the second intermediate in the aqueous cleavage of the Ge-H bond of Ge(GeH3)F2-H (a cluster model of germanium) by HF2⁻, 3 further explicit waters, etchant at 1 mol/L, associative path; at this point: adduct by ωB97M-V/SMD//B3LYP-D4 -> WBI of the Ge–H bond to the leaving group 0.86, charge of the central Ge in Knizia's intrinsic atomic orbital scheme 1.19 e, IAO-derived partial atomic charge on the H being displaced -0.17 e
second transition state in the aqueous cleavage of the Ge-H bond of Ge(SiH3)2F-H (a cluster model of SiGe) by HF, 3 further explicit waters, etchant at 1 mol/L, associative path; at this point: Ge-H breaks and H transfer by ωB97M-V/SMD//B3LYP-D4 -> WBI of the Ge–H bond to the leaving group 0.37, charge of the central Ge in Knizia's intrinsic atomic orbital scheme 0.81 e, IAO-derived partial atomic charge on the H being displaced -0.28 e
first intermediate in the aqueous cleavage of the Ge-H bond of Ge(SiH3)(OH)2-H (a cluster model of SiGe) by OH⁻, 3 further explicit waters, etchant at 1 mol/L, associative path; at this point: adduct by ωB97M-V/SMD//B3LYP-D4 -> WBI of the Ge–H bond to the leaving group 0.88, charge of the central Ge in Knizia's intrinsic atomic orbital scheme 1.00 e, IAO-derived partial atomic charge on the H being displaced -0.14 e
intermediate in the aqueous oxidation of the Ge-H bond of GeH(SiH3)F-H (a cluster model of SiGe) by H2O2, 3 further explicit waters, etchant at 1 mol/L, multistep oxidation; at this point: adduct by ωB97M-V/SMD//B3LYP-D4 -> WBI of the Ge–H bond to the leaving group 0.93, charge of the central Ge in Knizia's intrinsic atomic orbital scheme 0.66 e, IAO-derived partial atomic charge on the H being displaced -0.11 e, Wiberg bond order of the new Ge–O bond 0.45
transition state in the aqueous cleavage of the Ge-H bond of GeH(SiH3)(OH)-H (a cluster model of SiGe) by water, 3 further explicit waters, in pure water, direct path with no adduct; at this point: Ge-O forms, Ge-H breaks and 3 H transfers by ωB97M-V/SMD//B3LYP-D4 -> WBI of the Ge–H bond to the leaving group 0.47, charge of the central Ge in Knizia's intrinsic atomic orbital scheme 0.84 e, IAO-derived partial atomic charge on the H being displaced -0.29 e, forming-bond Ge–O Wiberg index 0.65
transition state in the aqueous oxidation of the Ge-H bond of Ge(GeH3)3-H (a cluster model of germanium) by HO2⁻, 3 further explicit waters, etchant at 1 mol/L, one-step oxidation; at this point: Ge-O forms, H-O forms, Ge-H breaks and O-O breaks by ωB97M-V/SMD//B3LYP-D4 (remark: probably too high, as this functional overestimates saddles with a long O-O bond) -> WBI of the Ge–H bond to the leaving group 0.63, charge of the central Ge in Knizia's intrinsic atomic orbital scheme 0.04 e, IAO-derived partial atomic charge on the H being displaced 0.08 e, forming-bond Ge–O Wiberg index 0.16
first transition state in the aqueous cleavage of the Ge-H bond of Ge(OH)3-H by F⁻, 3 further explicit waters, etchant at 1 mol/L, associative path; at this point: Ge-F forms by ωB97M-V/SMD//B3LYP-D4 -> WBI of the Ge–H bond to the leaving group 0.87, charge of the central Ge in Knizia's intrinsic atomic orbital scheme 1.48 e, IAO-derived partial atomic charge on the H being displaced -0.12 e, forming-bond Ge–F Wiberg index 0.13
the transition state in the aqueous oxidation of the Ge-H bond of GeH(GeH3)2-H (a cluster model of germanium) by H2O2, no further explicit waters, etchant at 1 mol/L, one-step oxidation; at this point: Ge-O forms, H-O forms, Ge-H breaks, O-O breaks and H transfer by ωB97M-V/SMD//B3LYP-D4 (remark: a closed shell was kept, though an open one is lower; probably too high, as this functional overestimates saddles with a long O-O bond) -> WBI of the Ge–H bond to the leaving group 0.59, charge of the central Ge in Knizia's intrinsic atomic orbital scheme 0.19 e, IAO-derived partial atomic charge on the H being displaced 0.06 e, forming-bond Ge–O Wiberg index 0.12
the first transition state in the aqueous cleavage of the Ge-H bond of Ge(SiH3)F2-H (a cluster model of SiGe) by water, 3 further explicit waters, in pure water, associative path; at this point: Ge-O forms and H transfer by ωB97M-V/SMD//B3LYP-D4 -> WBI of the Ge–H bond to the leaving group 0.88, charge of the central Ge in Knizia's intrinsic atomic orbital scheme 1.11 e, IAO-derived partial atomic charge on the H being displaced -0.13 e, forming-bond Ge–O Wiberg index 0.30
first transition state in the aqueous oxidation of the Ge-H bond of GeH(SiH3)F-H (a cluster model of SiGe) by H2O2, 3 further explicit waters, etchant at 1 mol/L, multistep oxidation; at this point: Ge-O forms and 2 H transfers by ωB97M-V/SMD//B3LYP-D4 -> WBI of the Ge–H bond to the leaving group 0.93, charge of the central Ge in Knizia's intrinsic atomic orbital scheme 0.66 e, IAO-derived partial atomic charge on the H being displaced -0.12 e, forming-bond Ge–O Wiberg index 0.42
first transition state in the aqueous cleavage of the Ge-H bond of Ge(OH)3-H by HF, 3 further explicit waters, etchant at 1 mol/L, associative path; at this point: Ge-F forms and 2 H transfers by ωB97M-V/SMD//B3LYP-D4 -> WBI of the Ge–H bond to the leaving group 0.88, charge of the central Ge in Knizia's intrinsic atomic orbital scheme 1.48 e, IAO-derived partial atomic charge on the H being displaced -0.10 e, forming-bond Ge–F Wiberg index 0.21
GeH(GeH3)(OH)-H dissolved in H2O, unreacted, with the bond to be attacked shown as a dash by ωB97M-V/SMD//B3LYP-D4 -> WBI of the Ge–H bond to the leaving group 0.93, charge of the central Ge in Knizia's intrinsic atomic orbital scheme 0.71 e, IAO-derived partial atomic charge on the H being displaced -0.11 e, highest occupied orbital eigenvalue ε_H -9.608 eV, LUMO energy (may be a diffuse state) 1.107 eV
the first transition state in the aqueous cleavage of the Ge-H bond of Ge(SiH3)3-H (a cluster model of SiGe) by F⁻, 3 further explicit waters, etchant at 1 mol/L, direct path with no adduct; at this point: Ge-F forms, Ge-O forms and Ge-H breaks by ωB97M-V/SMD//B3LYP-D4 -> WBI of the Ge–H bond to the leaving group 0.04, charge of the central Ge in Knizia's intrinsic atomic orbital scheme 0.34 e, IAO-derived partial atomic charge on the H being displaced -0.52 e
transition state in the aqueous oxidation of the Ge-H bond of Ge(GeH3)(OH)2-H (a cluster model of germanium) by H2O2, 3 further explicit waters, etchant at 1 mol/L, one-step oxidation; at this point: Ge-O forms, H-O forms, Ge-H breaks, O-O breaks and 4 H transfers by ωB97M-V/SMD//B3LYP-D4 (remark: probably too high, as this functional overestimates saddles with a long O-O bond) -> WBI of the Ge–H bond to the leaving group 0.57, charge of the central Ge in Knizia's intrinsic atomic orbital scheme 1.06 e, IAO-derived partial atomic charge on the H being displaced 0.01 e, forming-bond Ge–O Wiberg index 0.11
the transition state in the aqueous oxidation of the Ge-H bond of GeH(GeH3)2-H (a cluster model of germanium) by HO2⁻, 3 further explicit waters, etchant at 1 mol/L, one-step oxidation; at this point: Ge-O forms, H-O forms, Ge-H breaks and O-O breaks by ωB97M-V/SMD//B3LYP-D4 (remark: probably too high, as this functional overestimates saddles with a long O-O bond) -> WBI of the Ge–H bond to the leaving group 0.61, charge of the central Ge in Knizia's intrinsic atomic orbital scheme 0.17 e, IAO-derived partial atomic charge on the H being displaced 0.07 e, forming-bond Ge–O Wiberg index 0.16
intermediate in the aqueous cleavage of the Ge-H bond of GeH(SiH3)F-H (a cluster model of SiGe) by HF2⁻, 3 further explicit waters, etchant at 1 mol/L, associative path; at this point: adduct by ωB97M-V/SMD//B3LYP-D4 -> WBI of the Ge–H bond to the leaving group 0.94, charge of the central Ge in Knizia's intrinsic atomic orbital scheme 0.70 e, IAO-derived partial atomic charge on the H being displaced -0.09 e
transition state in the aqueous cleavage of the Ge-H bond of GeH3-H by HF, 3 further explicit waters, etchant at 1 mol/L, direct path with no adduct; at this point: Ge-F forms, Ge-H breaks and 4 H transfers by ωB97M-V/SMD//B3LYP-D4 -> WBI of the Ge–H bond to the leaving group 0.46, charge of the central Ge in Knizia's intrinsic atomic orbital scheme 0.65 e, IAO-derived partial atomic charge on the H being displaced -0.23 e, forming-bond Ge–F Wiberg index 0.32
the intermediate in the aqueous cleavage of the Ge-H bond of Ge(GeH3)2F-H (a cluster model of germanium) by F⁻, 3 further explicit waters, etchant at 1 mol/L, associative path; at this point: adduct by ωB97M-V/SMD//B3LYP-D4 -> WBI of the Ge–H bond to the leaving group 0.93, charge of the central Ge in Knizia's intrinsic atomic orbital scheme 0.64 e, IAO-derived partial atomic charge on the H being displaced -0.10 e